transition-state theory on r2SCAN+rVV10 run on phosphosilicate glass with one P to eight Si (modelled as Si32P4O74), one HCl molecule, at one cell's bottleneck, in a ring of 8 Si, 2 P and 10 O atoms, centred 2.03 Å from the nearest atom of the undisturbed glass, closest contact H to O 1.36 Å (remark: not checked against measurements; the glass is a bond-switching model; for the intact gas, which may also react with the glass; uncertain by an order of magnitude or more; a real film may be far more permeable) finished: common logarithm of that cell's permeation coefficient in mol/(m s Pa) for a dilute gas at 200 °C = -21.9, common logarithm of that cell's permeation coefficient in mol/(m s Pa) for a dilute gas at 400 °C = -20.1, common logarithm of that cell's permeation coefficient in mol/(m s Pa) for a dilute gas at 900 °C = -18.2
rev-vdW-DF2 run on CH3OH* dissociation into CH3* and OH* on F-precovered Mo(110) (7.1 F/nm²), 1.12 nm² of surface per periodic cell (remark: the barrier may be too high, as the path starts above the reactants' lowest state; the layer rearranges into a higher form than its reference, and a lower one may exist) finished: r(C···O) of the scissile bond in the transition structure = 2.15 Å, abs(ν_imag) at the TS, rigid slab = 393 1/cm, net charge on the adsorbate at the saddle point (Bader partitioning) = -0.32 e, ZPVE correction to the forward barrier height = -0.18 eV
PBEsol ΔSCF on r2SCAN+rVV10 geometries run on amorphous InGaZnO4 with 6.9 OH per nm², Zn atom (bonded to 2 O of the surface) of the adsorbed product of the step O-H* + O-ZnEt* → (O)2Zn* + C2H6 (earlier: ZnEt2 binds at O-H and loses Et as C2H6), coverage 0.86 per nm² (remark: not checked against measurements; one small patch, and a learned potential made the glass; the surface is metastable, as it has a lower form; the product may have lower forms) finished: core-level Zn 2p3/2 binding-energy shift (relative to Zn bonded to 2 C in gaseous ZnEt2) = -0.87 eV
HSE06 run on single S vacancy in a freestanding 1T-HfS2 monolayer finished: ground-state charge for electron chemical potential at midgap = 2 e, maximum stable charge state = 2 e, stable charge state, min. = 0.00 e
r2SCAN+rVV10 run on OH-terminated amorphous SiO2 (4.1 OH nm⁻²), MoOF4 adsorbed on a full inhibitor layer of bis(dimethylamino)dimethylsilane (bound by SiMe2(NMe2)2 + H* → SiC4H12N* + C2H7N; 2.1 per nm²), cell footprint 1.45 nm² (remark: one patch of a glass that a learned potential made; the slab has a lower form) finished: minimum Mo(molecule)–N(inhibitor) distance = 2.51 Å, Δz of the precursor's Mo from the undisturbed layer's top heavy atom, positive above it = 2.2 Å, Q_Bader(adsorbate) = -0.14 e
PBE0-D3(BJ) run on gaseous Al(allyl)Me2 finished: closest Al-C separation between the central atom and its ligands = 1.956 Å, maximum Al-C distance between the central atom and its ligands = 2.472 Å, IAO charge on the central Al = 1.10 e, Bader partial charge on the Al centre = 2.29 e
r2SCAN+rVV10 run on ZrO2:Ge (Pca2₁, Ge on 6.25% of cation sites), Zr30Ge2O64 SQS (one configuration), (001) film strained biaxially by +2%, collective polarization reversal, o-t-o path finished: cell volume per cation at the saddle point = 34.93 Å³, theoretical VBM–CBM gap (at the transition state) = 4.38 eV
PBE0-D3(BJ)//ωB97X-D3(BJ) run on gaseous TaF4(OSiMe3), name: tetrafluoro(trimethylsiloxo)tantalum (remark: not checked against measurements) finished: vertical IE = 10.83 eV, adiabatic ionization energy (rearranged cation) = 9.55 eV, AEA = 0.68 eV, negative-ion vertical detachment energy = 2.15 eV
r2SCAN run on amorphous 4:2:3 indium-gallium-zinc oxide, O atom (bonded to 1 In and 3 Zn; 3.00 Å from the defect) at interstitial H (charge +1; as a hydroxyl; nearest metals Zn at 2.2 Å, Zn at 2.6 Å, In at 2.6 Å, In at 2.7 Å and In at 2.8 Å) (remark: not checked against measurements; a learned potential made the glass; without the cell's charged background, about 0.2 eV higher per unit of positive charge; with the core hole its sign may differ) finished: initial-state ΔBE(O 1s) vs. the O mean in the defect-free film = 0.24 eV, initial-state O 1s core-level shift (CLS) from the same atom's binding energy in the pristine structure = 0.31 eV
r2SCAN ΔSCF run on amorphous Al2O3 between TiN(001) electrodes with 5.2 more O per nm², mean line of the regular O atoms 3 to 5.5 Å from the metal in the amorphous Al2O3 in a stack (remark: one small model of the interface; the stack has a lower, rebuilt form; the oxide's binding energies are probably too high) finished: Fermi-level-referenced O 1s binding energy (calibrated with one measured line) = 530.75 eV
r2SCAN on HSE06 geometries run on h-BN (P63/mmc), N vacancy defect, at the measured lattice, charge 0, spin 1/2, about Cs symmetry, nucleus: B with 2 N at 1.44 Å, with the most spin finished: boron-11 quadrupole coupling constant (QCC) = 3.25 MHz, spin density integrated over the atom's Voronoi cell = 0.380 electrons
r2SCAN on r2SCAN+rVV10 geometries run on wurtzite ZnO with a zinc vacancy at a 180° domain wall on the (21-30) plane, IDB* model, kink interval 2½ cells, step mechanism: kink motion, charge: -2, wall area per defect: 89 Å² (remark: not checked against measurements; uncorrected for its images' field, which can attract the wall) finished: Eb (wall step through the defect, easier direction) = 0.152 eV, energy barrier for the domain wall to step through the defect in the harder direction = 0.152 eV, ΔE_barrier for the DW to pass the defect, overall, easier direction = 0.833 eV, overall energy barrier for the domain wall to pass the defect, harder direction = 0.971 eV